{"compound": "FeCl₂F", "space_group": "Fddd", "method": "PBE, unrelaxed", "average altermagnetic spin splitting (PBE) [eV]": 0.038, "max. AM spin splitting (DFT-PBE) [eV]": 0.22, "maximum local magnetic moment (PBE) [μB]": 3.68}
{"compound": "MnFeO₄H₂", "space_group": "Fdd2", "method": "PBE, unrelaxed", "average altermagnetic spin splitting (PBE) [eV]": 0.103, "max. AM spin splitting (DFT-PBE) [eV]": 0.42, "maximum local magnetic moment (PBE) [μB]": 3.51}
{"compound": "nickelous carbonate", "space_group": "R-3c", "method": "PBE, unrelaxed", "average altermagnetic spin splitting (PBE) [eV]": 0.049, "max. AM spin splitting (DFT-PBE) [eV]": 0.32, "maximum local magnetic moment (PBE) [μB]": 1.54}
{"compound": "CoMn2O6", "space_group": "P42/mnm", "method": "PBE, unrelaxed", "average altermagnetic spin splitting (PBE) [eV]": 0.068, "max. AM spin splitting (DFT-PBE) [eV]": 0.41, "PBE current spin polarization along the optimal direction [%]": 4, "maximum local magnetic moment (PBE) [μB]": 2.05}
{"compound": "MgMn2O4", "space_group": "I41/amd", "method": "PBE, unrelaxed", "average altermagnetic spin splitting (PBE) [eV]": 0.061, "max. AM spin splitting (DFT-PBE) [eV]": 0.19, "maximum local magnetic moment (PBE) [μB]": 3.10}
{"compound": "CrLi₂Cl₂F₂", "space_group": "Fdd2", "method": "PBE, unrelaxed", "average altermagnetic spin splitting (PBE) [eV]": 0.018, "max. AM spin splitting (DFT-PBE) [eV]": 0.14, "maximum local magnetic moment (PBE) [μB]": 2.98}
{"compound": "TaMn₂RbS₄", "space_group": "Cm", "method": "PBE, unrelaxed", "average altermagnetic spin splitting (PBE) [eV]": 0.232, "max. AM spin splitting (DFT-PBE) [eV]": 0.65, "maximum local magnetic moment (PBE) [μB]": 3.21}
{"compound": "NiFeO(AsO4)", "space_group": "C2/c", "method": "PBE, unrelaxed", "average altermagnetic spin splitting (PBE) [eV]": 0.054, "max. AM spin splitting (DFT-PBE) [eV]": 0.31, "maximum local magnetic moment (PBE) [μB]": 3.59}
{"compound": "TaRuLi₂O₆", "space_group": "Pc", "method": "PBE, unrelaxed", "average altermagnetic spin splitting (PBE) [eV]": 0.025, "max. AM spin splitting (DFT-PBE) [eV]": 0.13, "maximum local magnetic moment (PBE) [μB]": 1.07}
{"compound": "MoMnN", "space_group": "I4₁md", "method": "PBE, unrelaxed", "average altermagnetic spin splitting (PBE) [eV]": 0.135, "max. AM spin splitting (DFT-PBE) [eV]": 0.88, "PBE current spin polarization along the optimal direction [%]": 13, "maximum local magnetic moment (PBE) [μB]": 2.71}